Calculated properties

ZnSeO4 (space group F-43m, no. 216) by DFT-r2SCAN -> V/N 22.6 Å^3/atom